Simulation summary

| formula | space group | case | theory | remark | result |
|---|---|---|---|---|---|
| TiGeSi(001) surface | P2/c, no. 13 | film 8.6 angstroms in thickness | PBEsol | - | density of states N(E) averaged over approximately EF ± 0.2 eV 0.701 states/eV per atom |
| ZrCo6Si6 | P6/mmm, no. 191 | - | r²SCAN+rVV10 | doubtful: the average over energy may be far from the value at the Fermi level itself, and can even change the other way | density of states N(E) averaged over approximately EF ± 0.4 eV 0.509 states/eV per atom |